First-principles data

r2SCAN meta-GGA gives an O atom (bonded to 1 Ga and 2 Zn at 1.81 to 1.98 Å) (the lower in coupling of 2 such) in non-crystalline Ga-Zn oxide of metal composition Ga:Zn = 1:2 (melt-quench model no. 4, without defects) (remark: such values missed their lab check; a learned potential made the glass) a quadrupole coupling C_Q of ¹⁷O of 4.60 MHz and a field-gradient asymmetry η of 0.43.
HSE06 on r2SCAN geometries gives an O atom (bonded to 4 In at 2.19 to 2.24 Å) in amorphous multicomponent oxide with In, Ga and Zn cations in a mole ratio of 3:2:1 (melt-quench model no. 7, without defects) (remark: such values missed their lab check; a learned potential made the glass) a quadrupole coupling C_Q of ¹⁷O of 2.44 MHz.
HSE06 on r2SCAN geometries gives an O atom (bonded to 3 Ga; 2.65 Å from the defect) at an O vacancy (charge 0; the missing O was bonded to 3 Ga; nearest metals Ga at 1.5 Å, Ga at 1.6 Å, Ga at 2.3 Å, In at 3.5 Å and Ga at 3.7 Å) in non-crystalline In-Ga oxide of metal composition In:Ga = 1:5 (remark: such values missed their lab check; a learned potential made the glass) a quadrupole coupling C_Q of ¹⁷O of 4.49 MHz.
HSE06 on r2SCAN geometries gives an O atom (bonded to 2 In and 1 Ga at 1.86 to 2.28 Å) in non-crystalline In-Ga oxide of metal composition In:Ga = 2:1 (melt-quench model no. 5, without defects) (remark: such values missed their lab check; a learned potential made the glass) a quadrupole coupling C_Q of ¹⁷O of 4.85 MHz.
r2SCAN meta-GGA gives an O atom (bonded to 2 In and 1 Zn; 3.06 Å from the defect) at an O vacancy holding two H (charge +2; as one H on metal and a hydroxyl; the missing O was bonded to 3 In and 1 Zn; nearest metals Zn at 1.9 Å, In at 2.1 Å, In at 2.2 Å, Ga at 3.7 Å and In at 3.8 Å) in amorphous In-Ga-Zn oxide (In:Ga:Zn = 2:1:2) (remark: such values missed their lab check; a learned potential made the glass) a quadrupole coupling C_Q of ¹⁷O of 3.95 MHz and a field-gradient asymmetry η of 0.56.
HSE06 on r2SCAN geometries gives an O atom (bonded to 1 In and 2 Ga at 1.88 to 2.08 Å) in non-crystalline In-Ga oxide of metal composition In:Ga = 1:2 (melt-quench model no. 3, without defects) (remark: such values missed their lab check; a learned potential made the glass) a quadrupole coupling C_Q of ¹⁷O of 4.86 MHz.
LAK on r2SCAN geometries predicts that an O atom (bonded to 3 In and 1 Zn; 2.87 Å from the defect) at an O vacancy (charge 0; the missing O was bonded to 4 In; nearest metals In at 2.0 Å, In at 2.0 Å, In at 2.5 Å, In at 2.6 Å and In at 3.3 Å) in non-crystalline In-Zn oxide of metal composition In:Zn = 2:1 (remark: such values missed their lab check; a learned potential made the glass; it may ionize in a larger cell; includes a lasting rearrangement of the glass) has a quadrupole coupling C_Q of ¹⁷O of 2.70 MHz.
HSE06 on r2SCAN geometries gives an O atom (bonded to 3 Ga at 1.86 to 1.90 Å) (the highest in coupling of 3 such) in non-crystalline Ga-Zn oxide of metal composition Ga:Zn = 5:1 (melt-quench model no. 7, without defects) (remark: such values missed their lab check; a learned potential made the glass) a quadrupole coupling C_Q of ¹⁷O of 6.47 MHz.
LAK on r2SCAN geometries predicts that an O atom (bonded to 4 Zn; 3.80 Å from the defect) at an O vacancy (charge +2; the missing O was bonded to 1 In, 1 Ga and 2 Zn; nearest metals Zn at 1.9 Å, Zn at 2.2 Å, Ga at 2.4 Å, In at 2.6 Å and Zn at 3.1 Å) in amorphous multicomponent oxide with In, Ga and Zn cations in a mole ratio of 5:1:6 (remark: such values missed their lab check; a learned potential made the glass) has a quadrupole coupling C_Q of ¹⁷O of 1.55 MHz.
HSE06 on r2SCAN geometries gives an O atom (bonded to 4 In; 3.19 Å from the defect) at an O vacancy (charge 0; the missing O was bonded to 2 In and 2 Zn; nearest metals Zn at 1.6 Å, Zn at 1.7 Å, In at 2.0 Å, In at 2.3 Å and Ga at 3.3 Å) in amorphous multicomponent oxide with In, Ga and Zn cations in a mole ratio of 5:1:3 (remark: such values missed their lab check; a learned potential made the glass; the structure isn't a minimum in HSE06) a quadrupole coupling C_Q of ¹⁷O of 2.86 MHz.
LAK on r2SCAN geometries predicts that an O atom (bonded to 3 Ga; 3.29 Å from the defect) at interstitial H (charge -1; as a hydroxyl; nearest metals Zn at 2.4 Å, Ga at 2.4 Å, Zn at 2.4 Å, Zn at 2.6 Å and Ga at 3.2 Å) in non-crystalline Ga-Zn oxide of metal composition Ga:Zn = 1:1 (remark: such values missed their lab check; a learned potential made the glass; metals trap two of the electrons; includes a lasting rearrangement of the glass) has a quadrupole coupling C_Q of ¹⁷O of 4.69 MHz.
r2SCAN meta-GGA gives an O atom (bonded to 1 In, 1 Ga and 1 Zn; 3.37 Å from the defect) at two interstitial H from a split H2 (charge 0; as one H on metal and a hydroxyl; the metals nearest to either H are Zn at 1.7 Å, Zn at 1.7 Å, Zn at 2.3 Å, Ga at 2.4 Å and Ga at 2.6 Å) in reduced-density amorphous InGaZnO4 (ρ = 5.53 g cm⁻³) (remark: such values missed their lab check; a learned potential made the glass) a quadrupole coupling C_Q of ¹⁷O of 4.80 MHz and a field-gradient asymmetry η of 0.59.
HSE06 on r2SCAN geometries gives an O atom (bonded to 3 Ga at 1.82 to 1.97 Å) in amorphous multicomponent oxide with In, Ga and Zn cations in a mole ratio of 1:4:1 (melt-quench model no. 6, without defects) (remark: such values missed their lab check; a learned potential made the glass) a quadrupole coupling C_Q of ¹⁷O of 5.63 MHz.
HSE06 on r2SCAN geometries gives an O atom (bonded to 3 In; 3.08 Å from the defect) at an O vacancy (charge 0; the missing O was bonded to 1 In and 2 Ga; nearest metals In at 1.4 Å, Ga at 1.8 Å, Ga at 2.3 Å, In at 3.5 Å and In at 3.5 Å) in amorphous multicomponent oxide with In, Ga and Zn cations in a mole ratio of 3:1:1 (remark: such values missed their lab check; a learned potential made the glass; it may ionize in a larger cell) a quadrupole coupling C_Q of ¹⁷O of 4.08 MHz.
HSE06 on r2SCAN geometries gives an O atom (bonded to 1 Ga and 2 Zn; 2.86 Å from the defect) at an O vacancy (charge +2; the missing O was bonded to 1 Ga and 3 Zn; nearest metals Zn at 2.3 Å, Zn at 2.4 Å, Zn at 2.6 Å, Ga at 3.0 Å and Zn at 3.4 Å) in amorphous multicomponent oxide with In, Ga and Zn cations in a mole ratio of 2:1:3 (remark: such values missed their lab check; a learned potential made the glass) a quadrupole coupling C_Q of ¹⁷O of 3.73 MHz.
r2SCAN meta-GGA predicts that an O atom (bonded to 3 In and 1 Zn at 1.95 to 2.22 Å) in amorphous multicomponent oxide with In, Ga and Zn cations in a mole ratio of 2:1:1 (melt-quench model no. 8, without defects) (remark: such values missed their lab check; a learned potential made the glass) has a quadrupole coupling C_Q of ¹⁷O of -3.02 MHz and a field-gradient asymmetry η of 0.71.
LAK on r2SCAN geometries gives an O atom (bonded to 1 Ga and 2 Zn; 3.19 Å from the defect) at interstitial H (charge -1; as H on metal; nearest metals In at 2.0 Å, In at 2.0 Å, Ga at 2.6 Å, Zn at 3.2 Å and In at 3.3 Å) in amorphous multicomponent oxide with In, Ga and Zn cations in a mole ratio of 2:3:1 (remark: such values missed their lab check; a learned potential made the glass; usually not the lowest form at this charge) a quadrupole coupling C_Q of ¹⁷O of 5.18 MHz.
r2SCAN meta-GGA gives an O atom (bonded to 1 In and 3 Zn; 3.11 Å from the defect) at an O vacancy holding one H (charge +1; as H on metal; the missing O was bonded to 4 Zn; nearest metals Zn at 1.8 Å, Zn at 2.1 Å, Zn at 2.7 Å, Zn at 2.8 Å and Ga at 3.5 Å) in amorphous multicomponent oxide with In, Ga and Zn cations in a mole ratio of 1:3:6 (remark: such values missed their lab check; a learned potential made the glass; the sign means little, as η is near 1) a quadrupole coupling C_Q of ¹⁷O of 1.51 MHz and a field-gradient asymmetry η of 0.99.
HSE06 on r2SCAN geometries predicts that an O atom (bonded to 4 Zn; 3.18 Å from the defect) at an O vacancy holding one H (charge +1; as H on metal; the missing O was bonded to 1 Ga and 2 Zn; nearest metals Ga at 1.8 Å, Zn at 2.1 Å, Zn at 2.8 Å, Zn at 3.2 Å and Zn at 3.3 Å) in amorphous multicomponent oxide with In, Ga and Zn cations in a mole ratio of 1:1:4 (remark: such values missed their lab check; a learned potential made the glass) has a quadrupole coupling C_Q of ¹⁷O of 1.88 MHz.
r2SCAN meta-GGA predicts that an O atom (bonded to 2 In, 1 Ga and 1 Zn; 3.98 Å from the defect) at an O vacancy (charge 0; the missing O was bonded to 2 In and 1 Zn; nearest metals In at 1.8 Å, Zn at 2.0 Å, In at 2.1 Å, In at 3.5 Å and Ga at 3.5 Å) in amorphous In-Ga-Zn oxide (In:Ga:Zn = 4:2:3) (remark: such values missed their lab check; a learned potential made the glass; the sign means little, as η is near 1) has a quadrupole coupling C_Q of ¹⁷O of -1.84 MHz and a field-gradient asymmetry η of 0.95.
r2SCAN meta-GGA gives an O atom (bonded to 1 In and 2 Ga; 3.48 Å from the defect) at an O vacancy holding one H (charge +1; as H on metal; the missing O was bonded to 3 Ga; nearest metals Ga at 1.8 Å, Ga at 1.8 Å, Ga at 3.3 Å, Ga at 3.4 Å and Ga at 3.4 Å) in amorphous In-Ga-Zn oxide (In:Ga:Zn = 1:3:2) (remark: such values missed their lab check; a learned potential made the glass) a quadrupole coupling C_Q of ¹⁷O of 5.15 MHz and a field-gradient asymmetry η of 0.81.
LAK on r2SCAN geometries gives an O atom (bonded to 1 In and 2 Zn; to 1 In and 3 Zn without the defect; 1.75 Å from the defect) at interstitial H (charge +1; as a hydroxyl; nearest metals Zn at 2.3 Å, Zn at 2.5 Å, Zn at 2.5 Å, In at 2.6 Å and Zn at 2.7 Å) in non-crystalline In-Zn oxide of metal composition In:Zn = 1:2 (remark: such values missed their lab check; a learned potential made the glass) a quadrupole coupling C_Q of ¹⁷O of 4.58 MHz.
r2SCAN meta-GGA gives an O atom (bonded to 4 Zn; to 5 Zn without the defect; 2.99 Å from the defect) at interstitial H (charge +1; as a hydroxyl; nearest metals Zn at 2.4 Å, Zn at 2.5 Å, Zn at 2.6 Å, Zn at 2.8 Å and Zn at 2.8 Å) in non-crystalline Ga-Zn oxide of metal composition Ga:Zn = 1:5 (remark: such values missed their lab check; a learned potential made the glass) a quadrupole coupling C_Q of ¹⁷O of 2.69 MHz and a field-gradient asymmetry η of 0.70.
LAK on r2SCAN geometries predicts that an O atom (bonded to 2 In and 1 Zn; 3.19 Å from the defect) at an O vacancy holding one H (charge -1; as H on metal; the missing O was bonded to 1 In and 3 Zn; nearest metals Zn at 1.7 Å, Zn at 1.9 Å, In at 2.0 Å, Zn at 2.1 Å and Zn at 3.3 Å) in amorphous multicomponent oxide with In, Ga and Zn cations in a mole ratio of 3:1:2 (remark: such values missed their lab check; a learned potential made the glass; it may ionize in a larger cell; metals trap two of the electrons, and in HSE06 such forms are almost never as stable as charge +1) has a quadrupole coupling C_Q of ¹⁷O of 5.10 MHz.